{"formula": "monoclinic InHBr", "sg": "C2/m", "case": "(001) facet, 4.5 Å film", "xc": "DFT (PBEsol)", "electron affinity [eV]": 2.65}
{"formula": "w-BN", "sg": "P6₃mc", "case": "substitutional As impurity at the N site, 1 in 36", "experimental value": "undoped BN (hexagonal, P63/mmc): band gap = 5.95 eV (single crystal, direct)", "xc": "r²SCAN+D4", "computed widest gap near the Fermi level [eV]": 4.577, "computed gap between filled and empty levels [eV]": 4.577}
{"formula": "orthorhombic CuIr₄SrBaSb₃", "sg": "I2₁2₁2₁", "xc": "DFT (PBEsol)", "volume [Å³/atom]": 21.0}
{"formula": "tetragonal Au₄Ta", "sg": "I4/mmm", "case": "(110) facet, 8.2 Å film", "xc": "EAM (force field)", "surface energy [J/m2]": 1.13}
{"formula": "cubic K₂FrAs", "sg": "Fm3̄m", "case": "(110) facet, 8.8 Å film", "xc": "r2SCAN meta-GGA", "ionization potential [eV]": 2.41}
{"formula": "MgTe", "sg": "F-43m", "case": "Ge substituting for Te, 1 in 16", "xc": "PET-OMat-S (machine-learned potential)", "substitution energy [eV]": 3.60}
{"formula": "monoclinic RbO₃", "sg": "P2₁/c", "xc": "DFT (PBEsol)", "shortest distance between two atoms [Å]": 1.339}
{"formula": "ZrMo3Hf2Ta2C4N4", "sg": "C2/m", "xc": "HSE06 hybrid DFT", "remark": "doubtful: it includes the strain energy of another functional's geometry", "energy of mixing from Zr2HfTaC2N2 and Mo2HfTaC2N2 in the C2/m structure [meV/atom]": -8.963}
{"formula": "monoclinic AlGaInSb₃", "sg": "Pm", "case": "substitutional Cd impurity at the Al site (site 2 of 2), 1 in 4", "xc": "HSE06 hybrid DFT", "computed widest gap near the Fermi level [eV]": 0.550, "computed gap between filled and empty levels [eV]": 0.000}
{"formula": "tetragonal SnMoW", "sg": "I4/mmm", "xc": "r2SCAN meta-GGA", "volume [Å³/atom]": 18.7}
{"formula": "PtNi6Zn2", "sg": "C2/m", "xc": "HSE06 hybrid DFT", "computed band gap [eV]": 0.00}
{"formula": "orthorhombic Co₂FeScSb₂", "sg": "Pmn2₁", "case": "substitutional Pd impurity at the Co site (next to 1 Fe, 4 Sb and 3 Sc), 1 in 8", "xc": "r2SCAN meta-GGA", "lattice constant a [Å]": 4.237, "lattice constant b [Å]": 8.339, "lattice constant c [Å]": 5.988, "mean distance from the doped site to its 8 nearest neighbours [Å]": 2.678, "change in volume per atom [%]": 2.118}
{"formula": "tetragonal Ag₈As", "sg": "I4/mmm", "case": "(100) facet, 13.0 Å film", "xc": "r2SCAN meta-GGA", "mean distance to the nearest neighbour [Å]": 2.816, "distance between the film's outermost nuclei [Å]": 11.47, "shortest distance between two atoms [Å]": 2.678}
{"formula": "6H-RuBaO₃", "case": "substitutional Y impurity at the Ba site (site 1 of 2), 1 in 6", "xc": "optPBE-vdW", "substitution energy [eV]": -0.90}
{"formula": "cubic IrCs₃H₆", "sg": "Fm3̄m", "case": "(110) facet, 12.7 Å film", "xc": "r²SCAN+D3(BJ)+SOC", "computed smallest direct gap [eV]": 1.807}
{"formula": "monoclinic FeY₂C₂", "sg": "C2/m", "case": "neutral C vacancy (next to 1 Fe), 30-atom cell", "xc": "r2SCAN meta-GGA", "remark": "doubtful", "density of states within about 0.4 eV of the Fermi level [states/eV per atom]": 0.504, "spin polarisation near the Fermi level [%]": -26.28, "net spin moment of the cell [μB]": 8.959}